Cs3Ag3Bi2 [R-3m]
functional: r²SCAN+rVV10 shifted to the HSE06 gap
static index of refraction (electronic only): 2.85
ε_inf: 8.13
refractive index at 589 nm: 4.07
long-wavelength birefringence: 0.152
birefringence Δn at 589 nm: 0.655
direct absorption edge (α = 1 μm⁻¹): 1.89 eV

infinite-layer SrFeO2 [P4/mmm]
functional: r²SCAN with spin–orbit coupling
orbital moment of Fe for c-axis magnetisation: 0.011 μB
orbital moment of Fe for a-axis magnetisation: 0.042 μB

Sc2Rh3Si5 [Ibam]
functional: r2SCAN
mean Bader effective charge Q_B of Sc: 1.64 e
mean Bader effective charge Q_B of Rh: -1.58 e
mean Bader effective charge Q_B of Si: 0.30 e

SrMg6Ni6 [Immm]
functional: r2SCAN
absorption cross section per particle volume (C_abs/V) for a small sphere immersed in water, 400 to 700 nm: 18 μm²/μm³
absorption cross section per particle volume (C_abs/V) for a small sphere immersed in water, 700 to 1350 nm: 5.3 μm²/μm³